Computed values

UAuGe (space group P63/mmc) by DFT (r2SCAN) → imaginary part of the interband dielectric function at 0.5 eV 38, imaginary part of the interband dielectric function at 0.75 eV 20, imaginary part of the interband dielectric function at 1 eV 21, imaginary part of the interband dielectric function at 1.25 eV 23, imaginary part of the interband dielectric function at 1.5 eV 25, imaginary part of the interband dielectric function at 2 eV 22
Ta3Sb2S6 (space group P63/mcm) by DFT (r2SCAN) → partial DOS of Ta 5d states at EF per eV and Ta atom 0.76, partial DOS of Sb 5s states at EF per eV and Sb atom 0.027, partial DOS of Sb 5p states at EF per eV and Sb atom 0.21, partial DOS of S 3p states at EF per eV and S atom 0.097
NiCu2Au2 (space group C2/m) by DFT (r2SCAN) → R at λ = 450 nm 57 %, R at λ = 550 nm 63 %, R at λ = 633 nm 66 %, R at λ = 650 nm 66 %
TiTa3(PO4)6 (space group P1) by r2SCAN+U → electric field gradient Vzz at Ti 8.52 ×10²¹ V/m², asymmetry parameter of the electric field gradient at Ti 0.16, Ti quadrupolar coupling constant CQ (absolute value) 50.9 MHz, max. NQR freq. (Ti) 10.9 MHz
Ta4NbRu5 (space group P4/mmm) by DFT (r2SCAN) → volume per atom 15.8 Å³ per atom
Y2Ni3CuGa4 (space group P-4m2) by DFT (r2SCAN) → unscreened plasma energy of the conduction electrons 5.12 eV, lowest principal unscreened plasma frequency 4.13 eV, lowest plasmon energy 14.13 eV, localized surface plasmon resonance quality factor −ε1/ε2 at 633 nm 0.67, solar absorptance αs (opaque) 34 %, VLT (10 nm film) 37 %
Sr3Ag2Sn (space group Cmmm) by DFT (r2SCAN) → volume-specific absorption cross-section σ_abs/V of a small sphere in H₂O (400–700 nm) 31 μm²/μm³, volume-specific absorption cross-section σ_abs/V of a small sphere in H₂O (700–1350 nm) 7.6 μm²/μm³
ErPdGa (space group Pnma) by DFT (r2SCAN) → density of electronic states at εF 0.52 per eV per atom
NbGe (space group Cmcm) by DFT (r2SCAN) → average Bader volume per Nb atom 15.6 Å^3, average Bader volume per Ge atom 19.0 Å^3
Cs2MoBr4Cl2 (space group C2/m) by r2SCAN+U+rVV10 → E above hull 25 meV/atom, ρ_calc 4.32 g/cc
Ca3MgGa (space group Cmcm) by DFT (r2SCAN) → imaginary part of the interband dielectric function at 3 eV 6.7, imaginary part of the interband dielectric function at 5 eV 2.3
Y3Au (space group Pnma) by DFT (r2SCAN) (remark: metallic, and in good metals electrons carry most of the heat) → ratio of bulk modulus to shear modulus 2.41, compressional wave velocity 3.48 km/s, transverse speed of sound 1.80 km/s, Debye-averaged speed of sound 2.01 km/s, Debye temp. 195 K, κL,min 0.42 W m-1 K-1
HoIr3B2 (space group P6/mmm) by DFT (r2SCAN) → CIE 1976 lightness 80, CIELAB a* (+ red, − green) -3, CIELAB yellow-blue coordinate b* 9, CIELAB chroma C* 10
In2Se (space group Cmcm) by r2SCAN+rVV10 → volume per atom 26.2 Å³ per atom
La6P2NSe3 (space group C2/m) by r2SCAN+rVV10 → partial DOS of La 5d states at EF per eV and La atom 0.62, partial DOS of La 4f states at EF per eV and La atom 0.093, partial DOS of P 3p states at EF per eV and P atom 0.067, partial DOS of N 2p states at EF per eV and N atom 0.047, partial DOS of Se 4p states at EF per eV and Se atom 0.067
Ca2AgGaN (space group P21/m) by DFT (r2SCAN) → width of the energy range where the principal components of Re ε differ in sign 0.12 eV, interband ε2 averaged over 800–2500 nm 21